Computed values

rhombohedral ordered In0.6Al0.4P0.8Sb0.2 (space group R3m), (0001) biaxial strain, ε = +4.5% by r2SCAN+rVV10 → elastic strain energy 41.76 meV per atom, mean in-plane stress σ∥ (positive = tensile) 5.559 GPa
R-Nb2O5 (space group C2/m), +1% uniaxial strain along [010] by LDA → elastic strain energy 0.939 meV per atom, uniaxial stress σ (positive in tension) 2.302 GPa
rhombohedral ordered Mg0.2Cd0.2Zn0.6S (space group R3m), +2% [1-100] uniaxial strain, lateral dimensions fixed by r²SCAN → elastic strain energy 2.761 meV per atom, uniaxial stress σ (positive in tension) 2.051 GPa
tetragonal KCuCl2 (space group I-42d), (001) biaxial strain, ε = +1.5% by PBEsol → elastic strain energy 1.629 meV per atom, mean in-plane stress σ∥ (positive = tensile) 0.742 GPa